Q: What does LDA give for Si2CGe (space group R3m, no. 160)?
A: The density of states within about 0.4 eV of the Fermi level is 0.262 states/eV per atom.

Task: estimate the rev-vdW-DF2 result for a 2D sheet of W3S4Se2 (space group Cm, no. 8) (1 monolayer).
Answer: formation energy -0.76 eV/atom

Q: What does optB86b-vdW give for the point defect Bi_Ge in A15 Nb3Ge (substituted fraction x = 1/8) (remark: doubtful: it includes the strain energy of another functional's geometry)?
A: The substitution energy is 1.26 eV.

Task: estimate the PBE result for the (110) facet of B2 RuTi (6.5 Å thick layer).
Answer: surface energy 2.56 J/m2